Computed values

- Ruddlesden-Popper Sr3Sn2O7, stress-free: HSE06 on r2SCAN+rVV10 geometries (remark: not checked against measurements) energy relative to 2 perovskite SrSnO3 + 1 rock-salt SrO -165.6 meV per formula unit